formula & space group & theory & formation energy per atom [eV per atom] \\
\hline
GaAgLa$_2$ & No. 225 & PBEsol & -0.39 \\